Simulation summary

Cr2Ga2Se5 (P-3m1) by BEEF-vdW → net magnetic moment μ 0.88 μB/atom
tetragonal MnRu$_{5}$Ga$_{4}$ (P4/mmm) by optB86b-vdW → average DOS within approximately ±0.2 eV of the Fermi level 0.735 states/eV per atom, spin polarisation near the Fermi level 15.99 %, largest atomic spin magnetic moment 2.552 μB